Relaxed structures from a DFT study of Ti(CH3CH(CH3)O)3(CH3C(CH3)O) adsorbed on Si/Ti-terminated Ti5Si3(0001)

They can include metastable forms and reference structures, such as a clean host or a free molecule. Learned potentials proposed many of the starting structures, and made any amorphous part.

A slab (C12H27O4Si36Ti55, net moment 3 μB), relaxed in rev-vdW-DF2 with the first 48 atoms held:
134
Lattice="12.894 0 0 -6.447 11.1665 0 0 0 27.5" pbc="T T F"
Si 6.447 0.807 6
Si 2.525 1.458 6
Si 10.369 1.458 6
Ti 0 1.858 6
Ti 4.838 2.793 6
Ti 8.056 2.793 6
Si 0 4.529 6
Si 3.922 5.18 6
Si 8.972 5.18 6
Ti 6.447 5.58 6
Ti -1.609 6.515 6
Ti 1.609 6.515 6
Si 6.447 8.251 6
Si -2.525 8.902 6
Si 2.525 8.902 6
Ti 0 9.303 6
Ti -4.838 10.237 6
Ti 4.838 10.237 6
Ti 4.298 0 7.276
Ti 8.596 0 7.276
Ti -2.149 3.722 7.276
Ti 2.149 3.722 7.276
Ti -4.298 7.444 7.276
Ti 4.298 7.444 7.276
Ti 1.609 0.929 8.552
Ti 11.285 0.929 8.552
Ti 6.447 1.864 8.552
Si 3.922 2.264 8.552
Si 8.972 2.264 8.552
Si 0 2.915 8.552
Ti 4.838 4.651 8.552
Ti 8.056 4.651 8.552
Ti 0 5.586 8.552
Si -2.525 5.987 8.552
Si 2.525 5.987 8.552
Si 6.447 6.637 8.552
Ti -1.609 8.373 8.552
Ti 1.609 8.373 8.552
Ti 6.447 9.308 8.552
Si -3.922 9.709 8.552
Si 3.922 9.709 8.552
Si 0 10.36 8.552
Ti 4.298 0 9.829
Ti 8.596 0 9.829
Ti -2.149 3.722 9.829
Ti 2.149 3.722 9.829
Ti -4.298 7.444 9.829
Ti 4.298 7.444 9.829
Ti 4.868 2.812 11.029
Ti 8.006 2.819 11.042
Ti 6.444 5.55 11.038
Ti 4.882 10.26 11.046
Si 6.435 0.769 11.149
Si 2.571 1.481 11.113
Ti 0.011 1.824 11.076
Si 0.011 4.5 11.077
Si 3.899 5.186 11.116
Si 8.993 5.204 11.102
Ti -1.578 6.527 11.081
Ti 1.591 6.535 11.089
Si 6.447 8.201 11.113
Si -2.544 8.909 11.066
Si 2.568 8.929 11.136
Ti 0.007 9.265 11.071
Ti -4.851 10.244 11.07
Si 10.33 1.487 11.206
Ti -2.101 3.817 12.511
Ti 2.134 3.75 12.531
Ti 4.263 7.403 12.521
Ti -4.261 7.455 12.531
Ti -2.161 11.104 12.53
Ti 2.096 11.153 12.52
Ti 1.538 0.898 13.438
Si 9.015 2.314 13.409
Ti -1.616 8.384 13.45
Ti 6.424 9.396 13.432
Si 3.896 2.223 13.509
Ti 4.955 4.564 13.52
Ti 7.97 4.658 13.499
Ti -0.002 5.596 13.461
Si 6.434 6.689 13.541
Ti 1.61 8.374 13.55
Si 3.903 9.693 13.514
Si -0.008 2.893 13.646
Si -0.022 10.339 13.642
Ti 6.468 1.954 13.665
Si -2.503 6.027 13.703
Si 2.505 5.982 13.705
Si -3.972 9.722 13.71
Ti 11.207 0.941 13.797
C 6.539 3.666 15.329
H 8.636 4.548 15.452
O 6.848 2.26 15.581
H 4.592 4.814 15.581
O 10.78 0.86 15.713
H 0.79 8.479 15.777
Ti 8.774 1.38 15.869
C 7.617 4.566 15.935
C 5.223 4.006 16.049
H 7.273 5.604 16.011
H 6.103 9.845 16.024
H 2.588 8.485 16.087
H 4.601 3.113 16.163
H 0.608 0.899 16.318
H -1.687 3.999 16.538
C 1.589 8.559 16.549
H 4.418 9.469 16.505
O 1.774 10.959 16.47
C 5.316 10.036 16.779
C 11.483 0.363 16.882
H 7.854 4.188 16.937
H -0.701 10.104 16.935
H 5.424 4.434 17.048
C -0.124 1.146 17.106
H -0.294 2.229 17.079
H 1.463 7.695 17.218
O 9.203 2.466 17.253
H -2.842 5.148 17.254
C 1.418 9.878 17.305
C -2.148 4.326 17.483
H 10.8 0.524 17.736
H 5.694 9.665 17.745
C -0.013 10.077 17.795
H 0.314 0.873 18.079
H -1.357 4.724 18.138
C 10.033 3.163 18.171
H 2.11 9.882 18.172
H -0.104 11.026 18.341
H 10.798 2.453 18.536
H -0.31 9.253 18.462
H 8.437 4.343 19.07
C 9.198 3.607 19.37
H 8.69 2.746 19.825
H 9.844 4.074 20.128

A slab (C12H27O4Si36Ti55, net moment 2.4 μB), relaxed in rev-vdW-DF2 with the first 48 atoms held:
134
Lattice="12.894 0 0 -6.447 11.1665 0 0 0 27.5" pbc="T T F"
Si 6.447 0.807 6
Si 2.525 1.458 6
Si 10.369 1.458 6
Ti 0 1.858 6
Ti 4.838 2.793 6
Ti 8.056 2.793 6
Si 0 4.529 6
Si 3.922 5.18 6
Si 8.972 5.18 6
Ti 6.447 5.58 6
Ti -1.609 6.515 6
Ti 1.609 6.515 6
Si 6.447 8.251 6
Si -2.525 8.902 6
Si 2.525 8.902 6
Ti 0 9.303 6
Ti -4.838 10.237 6
Ti 4.838 10.237 6
Ti 4.298 0 7.276
Ti 8.596 0 7.276
Ti -2.149 3.722 7.276
Ti 2.149 3.722 7.276
Ti -4.298 7.444 7.276
Ti 4.298 7.444 7.276
Ti 1.609 0.929 8.552
Ti 11.285 0.929 8.552
Ti 6.447 1.864 8.552
Si 3.922 2.264 8.552
Si 8.972 2.264 8.552
Si 0 2.915 8.552
Ti 4.838 4.651 8.552
Ti 8.056 4.651 8.552
Ti 0 5.586 8.552
Si -2.525 5.987 8.552
Si 2.525 5.987 8.552
Si 6.447 6.637 8.552
Ti -1.609 8.373 8.552
Ti 1.609 8.373 8.552
Ti 6.447 9.308 8.552
Si -3.922 9.709 8.552
Si 3.922 9.709 8.552
Si 0 10.36 8.552
Ti 4.298 0 9.829
Ti 8.596 0 9.829
Ti -2.149 3.722 9.829
Ti 2.149 3.722 9.829
Ti -4.298 7.444 9.829
Ti 4.298 7.444 9.829
Ti 0.007 1.818 11.029
Ti 4.89 2.805 11.025
Si 3.918 5.182 11.038
Ti 6.462 5.529 11.023
Ti 4.876 10.251 11.029
Si 6.452 0.769 11.082
Si 10.345 1.472 11.085
Ti 8.035 2.805 11.092
Si 0.006 4.471 11.131
Si 9.006 5.194 11.082
Ti -1.569 6.517 11.085
Ti 1.592 6.525 11.098
Si -2.541 8.912 11.08
Si 2.578 8.925 11.131
Ti 0.018 9.266 11.084
Ti -4.875 10.259 11.149
Si 2.567 1.482 11.216
Si 6.446 8.201 11.218
Ti 8.577 0.037 12.532
Ti 10.702 3.721 12.532
Ti 2.224 3.804 12.517
Ti 4.263 7.338 12.516
Ti -4.246 7.444 12.525
Ti -2.123 11.123 12.526
Ti 11.433 0.842 13.407
Ti 4.867 4.634 13.414
Ti 6.48 1.836 13.461
Si 3.991 2.278 13.511
Si 0.03 2.985 13.46
Ti 8.097 4.638 13.462
Ti 0.013 5.616 13.482
Si 6.468 6.572 13.506
Ti 1.589 8.347 13.482
Ti -1.601 8.369 13.467
Si 3.878 9.646 13.46
Si 8.98 2.26 13.71
Si -2.476 5.998 13.701
Si -3.932 9.715 13.712
Si 0.015 10.313 13.699
Ti 1.651 0.989 13.818
Si 2.494 6.003 13.798
Ti 6.419 9.239 13.824
O 12.718 0.098 14.847
H 4.732 0.685 15.824
O 2.124 1.038 15.806
H 8.197 6.726 15.782
O 6.624 8.804 15.811
H 3.239 2.747 15.973
H 5.628 7.028 15.998
Ti -5.188 10.443 16.172
H 10.127 0.231 16.269
C 12.306 0.335 16.277
H 11.295 2.268 16.275
H 0.179 2.388 16.252
H 4.474 9.801 16.26
C -0.662 1.805 16.638
C 3.059 1.843 16.583
C 6.372 7.595 16.586
C 4.552 10.824 16.638
C 7.633 6.751 16.726
C 4.375 1.107 16.775
H 7.352 5.718 16.986
H -2.507 7.997 17.131
H 5.137 1.808 17.153
H 4.262 0.289 17.495
H 8.291 7.135 17.514
O -4.288 9.896 17.639
H -0.664 1.884 17.737
H -1.585 9.426 17.655
H 4.48 10.796 17.738
H 1.609 2.965 17.771
C 2.44 2.262 17.911
C 5.771 7.934 17.945
H 4.763 8.354 17.857
C -2.26 8.629 17.997
H 2.078 1.385 18.468
H 3.208 2.762 18.521
H 5.704 7.012 18.544
H 6.408 8.65 18.486
C -3.528 9.21 18.62
H -1.723 8.012 18.733
H -4.155 8.374 18.987
H -2.584 10.953 19.536
C -3.245 10.12 19.813
H -4.183 10.535 20.21
H -2.756 9.544 20.612

A slab (C12H27O4Si36Ti55, net moment 2.4 μB), relaxed in rev-vdW-DF2 with the first 48 atoms held:
134
Lattice="12.894 0 0 -6.447 11.1665 0 0 0 27.5" pbc="T T F"
Si 6.447 0.807 6
Si 2.525 1.458 6
Si 10.369 1.458 6
Ti 0 1.858 6
Ti 4.838 2.793 6
Ti 8.056 2.793 6
Si 0 4.529 6
Si 3.922 5.18 6
Si 8.972 5.18 6
Ti 6.447 5.58 6
Ti -1.609 6.515 6
Ti 1.609 6.515 6
Si 6.447 8.251 6
Si -2.525 8.902 6
Si 2.525 8.902 6
Ti 0 9.303 6
Ti -4.838 10.237 6
Ti 4.838 10.237 6
Ti 4.298 0 7.276
Ti 8.596 0 7.276
Ti -2.149 3.722 7.276
Ti 2.149 3.722 7.276
Ti -4.298 7.444 7.276
Ti 4.298 7.444 7.276
Ti 1.609 0.929 8.552
Ti 11.285 0.929 8.552
Ti 6.447 1.864 8.552
Si 3.922 2.264 8.552
Si 8.972 2.264 8.552
Si 0 2.915 8.552
Ti 4.838 4.651 8.552
Ti 8.056 4.651 8.552
Ti 0 5.586 8.552
Si -2.525 5.987 8.552
Si 2.525 5.987 8.552
Si 6.447 6.637 8.552
Ti -1.609 8.373 8.552
Ti 1.609 8.373 8.552
Ti 6.447 9.308 8.552
Si -3.922 9.709 8.552
Si 3.922 9.709 8.552
Si 0 10.36 8.552
Ti 4.298 0 9.829
Ti 8.596 0 9.829
Ti -2.149 3.722 9.829
Ti 2.149 3.722 9.829
Ti -4.298 7.444 9.829
Ti 4.298 7.444 9.829
Si 10.365 1.461 11.041
Ti 0.015 1.815 11.034
Ti -1.572 6.517 11.01
Ti 0.016 9.268 11.012
Ti 4.885 10.25 11.033
Si 6.454 0.746 11.13
Si 2.558 1.474 11.086
Ti 4.879 2.792 11.074
Ti 8.037 2.804 11.094
Si 3.913 5.187 11.083
Si 9.028 5.203 11.132
Ti 6.469 5.548 11.083
Si 6.452 8.218 11.082
Si -2.546 8.912 11.103
Ti -4.859 10.252 11.094
Si 0 4.481 11.208
Ti 1.567 6.542 11.155
Si 2.57 8.928 11.203
Ti 8.674 0.072 12.516
Ti 10.721 3.618 12.518
Ti 2.189 3.728 12.521
Ti 4.328 7.413 12.523
Ti -4.323 7.492 12.524
Ti -2.206 11.154 12.52
Ti 11.301 0.922 13.423
Si -2.578 5.928 13.434
Si 0.017 10.444 13.436
Ti 1.648 0.912 13.466
Ti 6.454 1.905 13.47
Si 0.021 2.848 13.538
Ti 4.869 4.627 13.48
Ti 8.031 4.627 13.477
Ti -1.434 8.27 13.515
Ti 6.482 9.28 13.466
Si 3.999 9.726 13.536
Si 3.956 2.261 13.661
Si 2.503 6.016 13.679
Si 6.461 6.6 13.692
Si -3.925 9.708 13.728
Si 8.938 2.283 13.787
Ti -0.057 5.517 13.845
Ti 1.633 8.48 13.829
O -0.089 7.486 14.884
C -1.28 8.128 15.624
H 1.644 2.952 15.848
H 5.039 5.003 15.795
O 0.189 5.16 15.886
Ti 1.543 6.612 15.947
O 2.024 8.544 15.861
H -2.203 6.172 16.003
H -0.178 9.986 15.988
H 2.971 10.352 15.971
H -0.863 3.425 16.149
H 4.611 8.311 16.098
H 4.017 3.658 16.456
C -2.089 7.163 16.458
C -0.915 9.329 16.462
H -3.1 7.591 16.562
C 2.844 9.47 16.624
H -1.837 9.92 16.598
C -0.076 3.979 16.691
C 4.697 4.48 16.714
C 1.157 3.099 16.824
C 4.211 8.884 16.948
O 2.834 5.972 17.032
H 0.866 2.112 17.218
H 5.603 4.064 17.18
H 4.915 9.699 17.175
H 1.882 3.552 17.511
H -1.671 7.046 17.477
H -0.554 9.041 17.468
C 4.032 5.505 17.626
H 4.716 6.368 17.715
H 1.22 10.482 17.684
H 4.15 8.229 17.829
C 2.127 9.904 17.896
H -1.565 4.914 17.987
C -0.604 4.391 18.06
H 1.859 9.026 18.506
H 2.805 10.535 18.491
H 0.123 5.046 18.57
H -0.745 3.495 18.682
H 3.153 4.06 19.012
C 3.761 4.975 19.032
H 4.712 4.744 19.533
H 3.231 5.733 19.626

A slab (C12H27O4Si36Ti55, net moment 3.1 μB), relaxed in rev-vdW-DF2 with the first 48 atoms held:
134
Lattice="12.894 0 0 -6.447 11.1665 0 0 0 27.5" pbc="T T F"
Si 6.447 0.807 6
Si 2.525 1.458 6
Si 10.369 1.458 6
Ti 0 1.858 6
Ti 4.838 2.793 6
Ti 8.056 2.793 6
Si 0 4.529 6
Si 3.922 5.18 6
Si 8.972 5.18 6
Ti 6.447 5.58 6
Ti -1.609 6.515 6
Ti 1.609 6.515 6
Si 6.447 8.251 6
Si -2.525 8.902 6
Si 2.525 8.902 6
Ti 0 9.303 6
Ti -4.838 10.237 6
Ti 4.838 10.237 6
Ti 4.298 0 7.276
Ti 8.596 0 7.276
Ti -2.149 3.722 7.276
Ti 2.149 3.722 7.276
Ti -4.298 7.444 7.276
Ti 4.298 7.444 7.276
Ti 1.609 0.929 8.552
Ti 11.285 0.929 8.552
Ti 6.447 1.864 8.552
Si 3.922 2.264 8.552
Si 8.972 2.264 8.552
Si 0 2.915 8.552
Ti 4.838 4.651 8.552
Ti 8.056 4.651 8.552
Ti 0 5.586 8.552
Si -2.525 5.987 8.552
Si 2.525 5.987 8.552
Si 6.447 6.637 8.552
Ti -1.609 8.373 8.552
Ti 1.609 8.373 8.552
Ti 6.447 9.308 8.552
Si -3.922 9.709 8.552
Si 3.922 9.709 8.552
Si 0 10.36 8.552
Ti 4.298 0 9.829
Ti 8.596 0 9.829
Ti -2.149 3.722 9.829
Ti 2.149 3.722 9.829
Ti -4.298 7.444 9.829
Ti 4.298 7.444 9.829
Ti -0.02 1.826 11.025
Ti 4.888 2.824 11.022
Ti -4.883 10.24 11.015
Si 6.439 0.789 11.087
Si 2.52 1.454 11.073
Ti 8.019 2.814 11.052
Si 0.009 4.469 11.15
Si 3.895 5.182 11.093
Si 8.989 5.192 11.066
Ti 6.443 5.539 11.061
Ti -1.578 6.538 11.104
Ti 1.588 6.525 11.072
Si 2.567 8.925 11.122
Ti -0.004 9.283 11.078
Ti 4.87 10.257 11.06
Si 10.327 1.477 11.178
Si 6.441 8.208 11.173
Si -2.58 8.947 11.154
Ti 8.552 0.011 12.531
Ti 4.284 0.182 12.548
Ti 10.689 3.773 12.532
Ti 4.29 7.397 12.539
Ti 8.599 7.372 12.532
Ti 2.284 3.609 12.55
Ti 6.37 1.938 13.444
Si -3.861 9.687 13.445
Ti 1.477 0.872 13.546
Si -0.007 2.967 13.495
Ti 4.855 4.548 13.451
Ti 8.084 4.668 13.467
Ti 0.003 5.592 13.496
Ti 1.56 8.343 13.468
Ti -1.595 8.374 13.492
Si 3.891 9.68 13.534
Si 8.909 2.284 13.6
Si 6.423 6.57 13.628
Ti 11.334 0.894 13.705
Si 2.497 5.953 13.654
Ti 6.465 9.35 13.697
Si -0.035 10.353 13.669
Si -2.476 6.021 13.758
Si 3.853 2.22 14.183
O 1.783 0.981 15.53
O 11.236 0.832 15.712
O 6.659 9.443 15.748
H 9.191 0.837 15.782
C 2.995 1.747 15.934
H 7.278 7.497 15.905
H 1.892 3.615 16.033
Ti 0.144 0.174 16.091
H -2.303 11.097 16.234
C 10.012 0.806 16.518
H -3.705 8.933 16.453
C 7.12 8.339 16.601
H 3.532 9.813 16.6
C 2.538 2.991 16.671
H 10.05 2.953 16.725
C 3.851 0.834 16.79
H 3.416 3.595 16.95
H 5.1 7.706 17.031
H 4.772 1.365 17.08
C -4.442 8.694 17.235
C 3.451 10.669 17.288
C 9.957 2.063 17.366
H 1.991 2.727 17.589
C 6.019 7.97 17.576
H 3.317 0.536 17.711
H -4.064 7.832 17.806
H 2.464 10.62 17.774
O 0.171 0.396 17.902
H 8.99 2.114 17.89
H -4.533 9.551 17.915
H 10.761 2.077 18.113
H 4.224 10.579 18.063
H 6.33 7.098 18.171
H 5.799 8.801 18.262
H -0.187 2.812 18.916
C -0.022 0.669 19.285
H 11.798 0.497 19.501
C 0.309 2.122 19.613
H 1.394 2.293 19.561
H 6.98 9.828 19.935
H -4.572 11.005 19.925
C -5.644 10.873 20.135
H -0.025 2.359 20.634
H -5.815 11.075 21.202
